{"formula": "Ba3SrI4Br4", "sg": "Pm", "xc": "HSE06", "remark": "doubtful: it includes the strain energy of another functional's geometry", "energy of mixing ΔE_mix (reference states: BaIBr and SrIBr, both in space group Pnma) [meV atom⁻¹]": 3.201}